Ba2 Lu1 O6 Sb1 (Fm-3m) by r2SCAN meta-GGA → ε(0) 20.3
KCuCl2 (I-42d), +1.5% biaxial strain in the (001) plane by r2SCAN meta-GGA → ε(0) 9.8
H6 Hf1 K2 (P-62m), +1.5% biaxial strain in the (0001) plane by DFT (PBEsol) → ε(0) 7.4
fergusonite LaNbO4 (C2/c) by r2SCAN meta-GGA → ε(0) 23.7 [lab value: static permittivity = 19.3 (ceramic, microwave frequency)]
As3 B7 P2 Sb2 (R3m) by DFT (PBEsol) → ε(0) 10.6
Cl6 Hg1 Na2 Pb1 (R3), +1.5% uniaxial strain along [1-100] by DFT (PBEsol) → ε(0) 12.6
In2 N7 Sc3 Y2 (R3m) by DFT (PBEsol) (remark: doubtful) → ε(0) 51.0
Na6 O1 Se2 (P-3m1) by r2SCAN meta-GGA → ε(0) 14.0
Ca1 Mg5 P4 (P-3m1), +0.8% biaxial strain in the (0001) plane by r2SCAN meta-GGA → ε(0) 17.6
B2 Lu2 O4 S1 Se1 (Cm) by DFT (PBEsol) → ε(0) 10.6
Be1 Cd3 Se4 (P-43m) by DFT (PBEsol) (remark: doubtful) → ε(0) 10.6
Br2 Cl4 Cs2 Hf1 (C2/m) by r2SCAN meta-GGA → ε(0) 7.1
In2 N3 Sc1 (Immm) by DFT (PBEsol) → ε(0) 48.3
Al3 Ba2 Ga1 O8 (P1) by r2SCAN meta-GGA → ε(0) 10.9
CaC2-type BaO2, -0.75% uniaxial strain along [001] by r2SCAN meta-GGA → ε(0) 13.9 [lab value: unstrained BaO2 (C11, I4/mmm): static permittivity = 10.7 (at 2 MHz)]
Al1 In1 N6 Sc4 (C2/m) by DFT (PBEsol) → ε(0) 44.4